Calculated properties

At the HISS level, the nitrogen interstitial (N_i) in monoclinic HfO2 (net spin 0 μB at charge +1 and 1 μB at charge 0, in a metastable form at charge +1) (remark: a lower electronic state was found; one vibration describes it poorly; from an extrapolated curve; such barriers missed their lab check, and real ones can be far lower) shows a classical electron capture barrier at charge +1 from the configuration coordinate diagram of 0.29 eV.